First-principles data

O guest atom in an interstitial hole of the asymmetric 64° (8 9̄ 1 12)/(3 2 5̄ 1̄8) grain boundary of A3 (hcp) Ru, site ranked 1 of 159 from the most stable by a learned potential, 0.8 solute atoms per nm² / PBEsol + Landauer transport (remark: the same calculation in r2SCAN missed its lab check on pure metals' clean boundaries) / increase in resistance-area product over the clean boundary: 0.009 fΩ m² / AR: 0.701 fΩ m² / average reflection probability R for electrons incident from the (8 9̄ 1 12) grain: 53.7 % / average reflection probability R for electrons incident from the (3 2 5̄ 1̄8) grain: 55.5 % / specific Landauer conductance (per unit area): 0.7793 ×10¹⁵ S/m²